Calculated properties

Os on Al's site in α-Al2O3 (R-3c) (net spin 1 μB at charge 0 and 0 μB at charge -1) was studied in DD-r²SCAN (remark: such values missed their lab check), where its emission bandwidth at 0 K for electron capture by a center of charge 0 equals 0.70 eV and its emission linewidth at 0 K for hole capture by the -1 charge state equals 0.73 eV.

O-site C adjacent to Hf-site Ti in ferroelectric orthorhombic HfO$_2$ (in its lowest form at each charge) was studied in DD-r²SCAN (remark: not checked against measurements), where its V$_{rel}$ (q = +2, E$_F$ = VBM) equals -0.3 Å^3, its relaxation volume ΔV$_{rel}$ of the +2 charge state, Fermi energy at the conduction band edge equals 3.4 Å^3, its dE_f/dε_∥ ((001) biaxial strain, tension positive, charge state +2, E$_F$ = E$_{VBM}$) equals 13 meV/% and its first derivative of the defect formation energy with respect to tensile strain, [100] uniaxial stress, q = +2, Fermi level pinned at the top of the valence band equals 17 meV/%.

the third transition state in the aqueous cleavage of the Si-C bond of SiF3-CH3 (a cluster model of a low-k organosilicate) by water (2 further explicit waters, in pure water, associative path; at this point: Si-C breaks and 2 H transfers) was studied in B3LYP-D4/C-PCM, where its distance between the central Si and the leaving C equals 2.034 angstrom and its magnitude of the unstable-mode frequency equals 1183 cm^-1.

Within transition-state theory on optB88-vdW//r²SCAN+rVV10, the reaction [C4H10N]* + MoCl5 → Cl* + [C4H10N]MoCl4* at a full inhibitor layer of butylamine (bound by BuNH2 → C4H10N* + ½ H2; 5.9 per nm²), less one molecule per cell, on bare Mo(110) (1.54 nm² cell, gas at 10 Pa) (remark: not checked against measurements; from a constrained structure, not a true saddle; its electronic state is in doubt; the top may be a constrained point on the way into the layer; with estimated vibrations) is found to have a common logarithm of the rate coefficient for the reverse process (per second) at 400 °C of -5.5.

Within rev-vdW-DF2, solid Co2(C8H12O)(CO)6 (C8H12O has SMILES C#CC1(O)CCCCC1) (molecular crystal, space group P-1, 4 formula units per primitive cell) (remark: this method missed its lab check on differences between like compounds; this functional's sublimation energies depend on the pseudopotentials) is found to have a static sublimation energy without vibrational contributions of 114.3 kJ mol⁻¹, an enthalpy of sublimation at 298 K, estimated as the static sublimation energy minus 2RT of 109.4 kJ mol⁻¹, a negative of the intermolecular contribution to the lattice energy (−U$_{inter}$) of 119.8 kJ mol⁻¹ and an intramolecular energy change on going from the crystal conformation to the relaxed gas-phase conformation of -5.5 kJ mol⁻¹.

Al at the Cu/TiN coincidence phase boundary with (111) planes facing each other and Ti-terminated TiN (one solute atom per 0.66 nm², matched at 4:3 surface cells, rotated by 30°, TiN strained by -2.4% and -2.4%) was studied in GGA-PBEsol (remark: the same calculation in r2SCAN missed its lab check; an idealized interface, with no sites tried inside the TiN; the conductor would break within itself first), where its free-surface minus interface segregation energy per solute atom (Rice-Wang, negative = embrittling), with the solute on the Cu fracture surface equals -0.06 eV.

Within harmonic transition-state theory on RPBE//rev-vdW-DF2, the surface reaction CH$_3$CHCH* → CH$_2$CHCH* + H* on the Si-terminated MnP-type RhSi(011) surface (axes b < a < c) is found to have a lg(k$_{fwd}$/s⁻¹) at 200 °C of 0.3, a lg(k$_{fwd}$/s⁻¹) at 300 °C of 2.3, a lg(k$_{fwd}$/s⁻¹) at 400 °C of 3.7 and a log10 of the reverse reaction rate per site in s⁻¹ at unit coverages and 300 °C of 5.6.

Interstitial N in HfZrO4 (Pc) (polar orthorhombic phase, Hf and Zr in alternate (001) planes, charge +2, spin 1/2, about C1 symmetry, nucleus: Zr with 6 O at 2.06 to 2.25 Å and 1 N at 2.16 Å, 2.16 Å from the atom with the most spin) was studied in PBEsol on HSE06 geometries (remark: the isotropic part is numerically unsure by about 3 MHz; the isotropic part lacks core polarization), where its ⁹¹Zr isotropic hyperfine coupling constant equals 3.62 MHz.

Within r²SCAN + transition-state theory with a kT/h prefactor, O vacancy near the amorphous HfO$_2$/amorphous InGaZnO$_4$ interface (0.5 Å into the amorphous InGaZnO4 from interface 2, total charge +1, reaction: H in the O vacancy → the vacancy + H on a nearby anion) (remark: one path at one site in one model; the products have a lower arrangement; not checked against measurements) is found to have a log10(k$_{rev}$/s⁻¹) with zero-point energy correction at 125 °C of 10.0 and a log10(k$_{rev}$/s⁻¹) with zero-point energy correction at 400 °C of 11.4.

cyclo[CH2CH2CHCHCH2CHCHCH] adsorbed on Si-terminated PtSi(011) (axes b < a < c) was studied in rev-vdW-DF2 (remark: the surface itself rearranges), where its shortest adsorbate-to-substrate C–Pt bond distance equals 2.39 angstrom, its shortest adsorbate-to-substrate C–Si bond distance equals 1.92 angstrom and its longest C-C bond length in the adsorbate equals 1.56 angstrom.

An inhibitor layer of bis(dimethylamino)dimethylsilane (bound by SiMe2(NMe2)2 + 2 H* → SiC4H13N* + C2H7N) on amorphous WO$_3$, OH coverage 4.1 nm⁻² (native WOx model) (1.46 nm² cell) was studied in optB88-vdW//r²SCAN+rVV10 (remark: r2SCAN+rVV10 missed its lab check on layers' densities and losses; one patch of a glass that a learned potential made; the first product reacted further), where its incremental reaction energy per molecule from 0 to 0.7 molecules per nm² equals -1.92 eV, its incremental reaction energy per molecule from 0.7 to 1.4 molecules per nm² equals -1.53 eV and its incremental reaction energy per molecule from 1.4 to 2 molecules per nm² equals -0.90 eV.

Within rev-vdW-DF2, SiHCH$_2$CHCH$_2$ adsorbed on NiSi(111) exposing both Ni and Si atoms (remark: the surface itself rearranges) is found to have a net adsorbate charge (Bader partitioning of the electron density) of -1.00 e, a ΔΦ$_{ads}$ at an area of 1.16 nm² per adsorbate of -0.41 eV and an ω$_{max}$ of the adsorbate (harmonic) of 2989 cm^-1.

Within rev-vdW-DF2 on r²SCAN+rVV10 geometries, the reaction Si-CH3 + HF → Si-F + CH4 of one molecule with one Si-CH3 bond in amorphous SiC:H dielectric whose H atomic fraction is 42% (represented by Si$_{40}$C$_{44}$H$_{60}$) (at the bond with the lowest transition state found) (remark: barely checked against measurements; the glass is a bond-switching model; probably about 0.2 eV too low, to judge by coupled cluster on molecules) is found to have an activation energy relative to the molecule's lowest-energy state next to the bond of 1.50 eV.

Within rev-vdW-DF2 on r²SCAN+rVV10 geometries, one CH4 molecule in Si$_4$O$_5$N$_2$ (amorphous) (at one cell's lowest site, centred 2.84 Å from the nearest atom of the undisturbed glass, closest contact H to O 2.54 Å) (remark: not checked against measurements; a learned potential made the glass) is found to have a solution energy (relative to the free gas, negative if bound) of 0.00 eV.

t-Hf$_{0.75}$Zr$_{0.25}$O$_2$:La (P42/nmc) with 12.5% La on the cation sublattice and 3.12% charge-compensating V_O on the O sublattice (stress-free, one quasi-random Hf21Zr7La4O62 cell) was studied in HSE06 hybrid DFT (remark: not checked against measurements; the tetragonal cell is distorted, and is tetragonal only on average; nearer to cubic than to tetragonal), where its pseudocubic short-axis length equals 5.154 angstrom, its middle pseudocubic lattice parameter equals 5.171 angstrom and its longest pseudocubic lattice constant equals 5.175 angstrom.

the gas-phase dissociative ionization e⁻ + AlCl(OEt) → AlCl + OEt⁺ (rearranged) + 2 e⁻ was studied in CCSD(T)//ωB97X-D3(BJ) (remark: not checked against measurements), where its thermochemical onset at 0 K equals 9.16 eV.

Within RPBE, O at the (11$\bar{2}$4)[1$\bar{1}$00] symmetric tilt grain boundary of hcp Ru (one solute atom per 0.65 nm²) (remark: the same calculation in r2SCAN missed its lab check) is found to have a solute trapping energy at the most stable trap site relative to an interstitial site in bulk Ru, negative if trapped of -1.83 eV.

Within rev-vdW-DF2, hexagonal MoS$_2$ (P6$_3$/mmc, no. 194) (2H polytype, in tension along [2-1-10], other stresses relaxed) (remark: the structure may change to another form before the highest stress) is found to have a true tensile stress at 16.9% strain of 16.2 GPa, a true tensile stress at 17.2% strain of 16.3 GPa, a true tensile stress at 17.5% strain of 16.2 GPa, a true tensile stress at 17.8% strain of 16.3 GPa, a true tensile stress at 18.1% strain of 16.4 GPa and a true tensile stress at 18.4% strain of 16.5 GPa.

Within r²SCAN+rVV10, one H2 molecule on free-standing monolayer h-BN with a four-atom hole (one N and its three neighbours) whose 6 rim atoms each carry one H (remark: r2SCAN+rVV10 missed its lab check on the few such cases measured) is found to have an energy at the top of the permeation barrier, measured from the gas-phase level of 0.37 eV, an energy of physisorption (negative if energetically favourable) of -0.071 eV and a translocation barrier measured from the physisorption minimum of 0.45 eV.

gaseous SiHBr2I (name: dibromoiodosilane) was studied in B2GP-PLYP-D3(BJ)//ωB97X-D3(BJ), where its ionization energy without geometry relaxation equals 9.92 eV and its adiabatic ionisation energy equals 9.63 eV.

Within HSE06 on r²SCAN geometries, an O atom (bonded to 3 In; 2.78 Å from the defect) at interstitial H (charge -1; as H on metal; nearest metals In at 1.8 Å, In at 2.0 Å, In at 3.1 Å, In at 3.4 Å and In at 3.4 Å) in amorphous In2O3 (remark: such values missed their lab check; a learned potential made the glass; usually not the lowest form at this charge; includes a lasting rearrangement of the glass) is found to have a NQCC C_Q for ¹⁷O of 5.43 MHz.

Within GGA-PBEsol, Al- and Nb-codoped o-ZrO$_2$ (Pca2₁), Al at 12.5% and Nb at 12.5% of the cation sublattice (stress-free, one quasi-random Zr24Al4Nb4O64 cell) (remark: not checked against measurements) is found to have a theoretical bandgap energy (counting any defect levels) of 3.1 eV.

Within transition-state theory on r²SCAN+rVV10, the reaction AcOH* → AcOH at a full inhibitor layer of acetic acid (bound by AcOH + OH* → C2H3O2* + H2O; 3.9 per nm²) on amorphous Ta$_2$O$_5$ with 4.7×10¹⁴ OH/cm² (1.27 nm² cell) (remark: this method missed its lab check on layers' densities and losses; an unconfirmed saddle; one patch of a glass that a learned potential made; the loss may only thin the layer; the saddle may be that of another motion; the slab has a lower form; with estimated vibrations) is found to have a log10 of the net rate per site in s⁻¹ at 150 °C, ignoring competing reactions of 1.1, a log10 of the net rate per site in s⁻¹ at 250 °C, ignoring competing reactions of 3.5, a log10 of the net rate per site in s⁻¹ at 350 °C, ignoring competing reactions of 5.1 and a log10 of the net rate per site in s⁻¹ at 450 °C, ignoring competing reactions of 6.3.

Within RPBE, MeOH adsorbed on bare RuAl(110) (coverage 1.00 per nm², intact) is found to have a shortest O(adsorbate)-Ru(surface) bond length of 2.42 angstrom.